DFT results

rSCAN run on SrO [Pm-3m], at 20 GPa finished: hole eff. mass (directional harmonic avg.) = 0.792 m0
r2SCAN run on C6H2Cl2O4 [P21/c], +1% biaxial strain in the (001) plane finished: hole eff. mass (directional harmonic avg.) = 3.264 m0
mBJ run on YTaO4 [P-4m2] (remark: doubtful) finished: hole eff. mass (directional harmonic avg.) = 1.532 m0
r2SCAN+D3(BJ) run on CO2 [Pbcn], at 6 GPa (remark: doubtful) finished: hole eff. mass (directional harmonic avg.) = 2.052 m0
HSE06 run on α-quartz GeO2 [P3121], +1.5% uniaxial strain along [1-100] (remark: doubtful: two programs disagree under PBEsol) finished: hole eff. mass (directional harmonic avg.) = 3.790 m0
LDA run on GaN3ScY [Imm2], at 2.5 GPa finished: hole eff. mass (directional harmonic avg.) = 0.462 m0
PBEsol run on ScAlN2 [Cm] finished: hole eff. mass (directional harmonic avg.) = 0.324 m0
r2SCAN run on Cu5O4PTe [P4/nmm] finished: hole eff. mass (directional harmonic avg.) = 0.705 m0
HLE17 run on thortveitite (Sc2Si2O7) [C2/m], at 10 GPa finished: hole eff. mass (directional harmonic avg.) = 3.283 m0
r2SCAN run on BaSr3O4 [Pm-3m] finished: hole eff. mass (directional harmonic avg.) = 0.893 m0
HSE06 run on Cs2LiYI6 [Fm-3m], +2% uniaxial strain along [110] (remark: doubtful) finished: hole eff. mass (directional harmonic avg.) = 0.914 m0
r2SCAN run on Ba2O9SrTi3 [Cm], +3% shear strain between [001] and [100] (remark: doubtful) finished: hole eff. mass (directional harmonic avg.) = 1.400 m0
BEEF-vdW run on HP1-SiS2 [P21/c], -3.6% uniaxial strain along [001] finished: hole eff. mass (directional harmonic avg.) = 1.753 m0, energy difference ΔE with respect to the unstrained lattice = 5.258 meV/atom, longitudinal stress in uniaxial tension (+) or compression (−) = -1.704 GPa
r2SCAN run on Al8AsGa2P4Sb5 [C2], +1% biaxial strain in the (001) plane finished: hole eff. mass (directional harmonic avg.) = 0.228 m0, energy difference ΔE with respect to the unstrained lattice = 1.642 meV/atom, average in-plane stress (tensile positive) = 1.056 GPa
r2SCAN+D3(BJ) run on C8H26Al2N4 [P-1], at 1.5 GPa (remark: doubtful) finished: hole eff. mass (directional harmonic avg.) = 2.994 m0
PBEsol run on LiNaTe2Zn [P3m1] finished: hole eff. mass (directional harmonic avg.) = 0.363 m0
HSE06+D3(BJ) run on C7H10O5 [P21] (remark: doubtful) finished: hole eff. mass (directional harmonic avg.) = 6.801 m0
PBEsol run on F6TlV [R-3] (remark: doubtful) finished: hole eff. mass (directional harmonic avg.) = 1.294 m0
EV93 run on AsBa2BiPb [Cmc21] (remark: doubtful: the gap is so narrow that the bands may be inverted) finished: hole eff. mass (directional harmonic avg.) = 0.399 m0
mBJ run on BaCF [C2/m], +3% shear strain between [100] and [010] (remark: doubtful) finished: hole eff. mass (directional harmonic avg.) = 6.979 m0
r2SCAN+D3(BJ) run on C18H10Se2 [P21/c] finished: hole eff. mass (directional harmonic avg.) = 1.182 m0
WC run on Ba3O6Se [R-3] (remark: doubtful) finished: hole eff. mass (directional harmonic avg.) = 2.496 m0
r2SCAN run on HgS4SnTl2 [C2] finished: hole eff. mass (directional harmonic avg.) = 0.608 m0
mBJ run on Cl6CsHgTl [P312], +3% uniaxial strain along [11-20] (remark: doubtful) finished: hole eff. mass (directional harmonic avg.) = 9.107 m0
HSE06+D3 run on fcc Ar [Fm-3m] (remark: doubtful) finished: hole eff. mass (directional harmonic avg.) = 3.353 m0
SCAN run on Bi2VAsO8 [I-4] finished: hole eff. mass (directional harmonic avg.) = 1.136 m0, median optical transition energy E_med = 6.343 eV
r2SCAN+rVV10 run on Mg6GeO8 [Fm-3m], -1.6% biaxial strain in the (001) plane finished: hole eff. mass (directional harmonic avg.) = 1.310 m0
r2SCAN+D3(BJ) run on FI3Sn [Pnma], at 4.5 GPa finished: hole eff. mass (directional harmonic avg.) = 0.479 m0
PBEsol+D3(BJ) run on AgNCO [P21/m], at 3 GPa finished: hole eff. mass (directional harmonic avg.) = 1.206 m0
TASK run on CdPb3S2Se2 [R3m], -0.75% biaxial strain in the (11-20) plane finished: hole eff. mass (directional harmonic avg.) = 0.326 m0
r2SCAN+D3(BJ) run on B4CCl6O [R3m] (remark: doubtful) finished: hole eff. mass (directional harmonic avg.) = 6.038 m0
rVV10 run on CSe2 [Pbcn], at 6 GPa (remark: doubtful) finished: hole eff. mass (directional harmonic avg.) = 0.349 m0